Calculated properties

At the r2SCAN level, AgAuGeMgS4 (space group I-4) (remark: doubtful: the cell and its end members may not have kept one structure) shows an energy of mixing from MgAg2GeS4 and MgAu2GeS4 in the I-4 structure of -0.607 meV/atom. At the HSEsol level, gamma-FeSi2 (biaxially strained by +1% in the (111) plane) (remark: without LO-TO splitting) shows a highest zone-center phonon frequency of 335 cm⁻¹. At the r2SCAN level, GeSb (space group Fm-3m) (at the lattice parameters of AuSb) shows a mean distance to the nearest neighbour of 2.850 Å and a mean distance from the Ge site to its 6 nearest neighbours of 2.850 Å. According to r2SCAN, CuPt-ordered AlInP2 has a volume of 23 Å³ per atom. At the PBEsol level, CdGe2Sb4Zn (space group I-4) shows a volume of 30 Å³ per atom. At the optB88-vdW level, Cl4PdRb2 (space group P4/mmm) (at the lattice parameters of K2PdCl4) shows a theoretical band gap of 1.5 eV. At the HSE06+D3(BJ) level, BiIZn (space group Cmcm) (uniaxial strain ∥ [001]: +1.6%, transverse dimensions constant) shows a theoretical band gap of 0.4 eV. According to TASK, B2NP (space group Pmc21) has a hole mass (harmonic mean over directions) of 0.281 m_e. At the PBEsol level, Mn3V2O8 (space group P-1) (remark: without LO-TO splitting) shows a highest zone-center phonon frequency of 810 cm⁻¹. At the SevenNet-0 (machine-learned potential) level, AsB2Bi3Ga2 (space group C2) (remark: doubtful: it relaxed to a cell whose proportions differ from the given one's by over 8%) shows a lowest optical phonon at the zone centre (negative if imaginary) of 33.17 cm⁻¹. According to PBEsol, InNZn2 (space group R-3m) has a density of states within about 0.2 eV of the Fermi level of 0.267 states/eV per atom, a mean Fermi velocity of 6.096 10⁵ m/s, a shear modulus (Hill average) of 38.40 GPa, a Young's modulus (Hill average) of 99.99 GPa, an elastic constant C11 of 164.9 GPa and an elastic constant C12 of 70.99 GPa. According to GW (G0W0@PBE), Ga2S3TeTl2 (space group P3m1) (under 0.5 GPa pressure) has a theoretical band gap of 0.3 eV. According to r2SCAN, C2SiGe3 (space group Cm) has a density of states within about 0.2 eV of the Fermi level of 0.151 states/eV per atom. According to r2SCAN, O3PtSr (space group Imma) (biaxially strained by +1% in the (100) plane) (remark: without LO-TO splitting) has a highest zone-center phonon frequency of 632 cm⁻¹. According to MACE-MPA-0 (machine-learned potential), Ba2GeO4 (space group I4/mmm) (+1% uniaxial strain along [001]) has a volume of 16 Å³ per atom. At the r2SCAN+SOC level, BeCu2GeSe4 (space group I-42m) shows a density of states within about 0.2 eV of the Fermi level of 0.039 states/eV per atom.